Computed values

Task: estimate the optB88-vdW//rev-vdW-DF2 result for *Ta(NH2)Br3 → *Ta(HBr)(NH)Br2 on ε-TaN(10-11) (N-terminated) (remark: this method puts whole depositions too far uphill).
Answer: energy change of the surface reaction, each species adsorbed on its own 1.28 eV

Q: What does ωB97M-V/SMD//B3LYP-D4 give for the aqueous cleavage of the Si-O bond of SiF3-OSi(OH)3 (a cluster model of SiO2) by HO2⁻ (keeping its O-O bond) (3 further explicit waters, etchant at 1 mol/L, associative path) (remark: this method missed its lab check)?
A: The electronic energy of the third intermediate (an adduct) with respect to the isolated reactants is -137.8 kJ/mol, the electronic energy of the fourth transition state relative to the separated reactants (2 H transfers) is -103.6 kJ/mol, the relative electronic energy of intermediate 4 (adduct, separated reactants = 0) is -106.7 kJ/mol, the ΔE_elec(separated reactants → adduct IM5) is -118.9 kJ/mol, the electronic energy of the sixth transition state relative to the separated reactants (Si-O breaks) is -111.7 kJ/mol and the electronic energy ΔE of the product complex referenced to the free reactants is -138.3 kJ/mol.